First-principles data

* Ga6PAs5 [Cm], (010) surface, 12.1 Å film: HSE06@PBE E_vac − E_VBM 5.31 eV
* Bi2GeO5 [Cmc21], neutral V_Bi center, 32-atom cell: DFT-PBEsol total magnetization of the cell 0.993 μ_B, largest single-site spin moment (m_max) 0.133 μ_B
* GePbSTe [R3m], As_Te center, 25% As: DFT (LDA) calculated largest gap near EF 0.315 eV, calculated energy gap between occupied and unoccupied states 0.000 eV
* Se6SnTa2 [C2/m], ultrathin sheet, 2 layers: DFT (LDA) electronic DOS in a window of about ±0.2 eV centered on the Fermi energy 0.323 states/eV per atom
* ordered InTe0.5Se0.5 [R3m], ultrathin sheet, 3 layers: HSE06@PBE (remark: doubtful) E_vac − E_VBM 5.10 eV
* ferroelectric orthorhombic hafnium(IV) oxide, (100) slab, 5.2 Å film: DFT-PBE E_vac − E_VBM 7.44 eV
* Ge2IrNiPd2 [P4/nmm], (100) slab, 5.6 Å film: DFT-PBEsol electronic DOS in a window of about ±0.2 eV centered on the Fermi energy 0.574 states/eV per atom
* AgAl12Au2CuLa4 [I4mm]: DFT-PBEsol density ρ 5.945 g/cm^3, average nearest-neighbour interatomic distance 2.629 Å, unit-cell edge length a 6.124 Å, unit cell dimension c 21.52 Å, mean separation ⟨d⟩ between silver and its 5 closest neighbors 2.560 Å, mean separation ⟨d⟩ between copper and its 5 closest neighbors 2.435 Å
* Cd3ZnSe2Te2 [P3m1], (11-20) surface, 11.1 Å film: DFT (r2SCAN) (remark: doubtful: it includes the strain energy of another functional's geometry) surface formation energy 0.17 J/m²
* Co9MoTa2 [R-3m], (0001) slab, 12.3 Å film: DFT-PBE E_vac − EF 4.71 eV
* H2KN [P42/ncm], (100) slab, 12.4 Å film: DFT-PBE E_vac − E_VBM 3.48 eV
* Si4TaTi3 [Pmmm]: DFT-PBEsol unit-cell edge length a 3.555 Å, cell parameter along the b axis 4.316 Å, unit cell dimension c 7.558 Å
* CaSiGe [R3m]: LDA (VWN) electronic DOS in a window of about ±0.4 eV centered on the Fermi energy 0.257 states/eV per atom
* Ga6Se5Te [Cm]: PBE+D3(BJ) electron effective mass m* 0.10 m_0
* hexagonal diamond (carbon), (10-10) slab, 10.8 Å film, hydrogen-capped: PBE+D3(BJ) calculated electronic band gap 2.05 eV [expt.: bulk C (diamond, Fd-3m): band gap = 5.5 eV (300 K)]
* zinc-blende GaP [F-43m], (110) surface, 3.9 Å film: HSE06@PBE calculated electronic band gap 2.55 eV [expt.: bulk GaP (cubic, F-43m): band gap = 2.26 eV (300 K)]
* AuNa4Pb4Pd3 [C222], neutral V_Na center, 24-atom cell: DFT (r2SCAN) electronic DOS in a window of about ±0.4 eV centered on the Fermi energy 0.368 states/eV per atom
* SnGe3SSe3 [Pm], Ga substituting for Ge (next to 1 S and 2 Se), 1 in 12: rVV10 (remark: doubtful) total magnetization of the cell 0.105 μ_B, largest single-site spin moment (m_max) 0.019 μ_B
* C2TaV [R-3m]: DFT-PBEsol electronic DOS in a window of about ±0.2 eV centered on the Fermi energy 0.396 states/eV per atom, average electron speed at the Fermi level 5.037 10⁵ m/s
* 2H-gallium(III) antimonide, (10-10) slab, 7.6 Å film: DFT-PBE electron affinity 4.03 eV [expt.: GaSb (zincblende, F-43m): electron affinity = 4.03 eV (300 K)]
* alpha-lead(II) orthovanadate, Bi_Pb center (8-fold site), 1 in 6: hybrid DFT (HSE06) calculated largest gap near EF 2.844 eV, calculated energy gap between occupied and unoccupied states 0.538 eV, total magnetization of the cell 1 μ_B, largest single-site spin moment (m_max) 0.475 μ_B
* AgInSSe [R3m], (11-20) surface, 7.7 Å film: DFT (LDA) E_vac − E_VBM 5.64 eV
* BeCoFeSi [F-43m]: SevenNet-0 (machine-learned potential) (remark: without LO-TO splitting) maximum zone-center phonon frequency (no LO-TO splitting) 440 cm^-1
* C2N3Ti5 [R-3m]: revTPSS electronic DOS in a window of about ±0.4 eV centered on the Fermi energy 0.318 states/eV per atom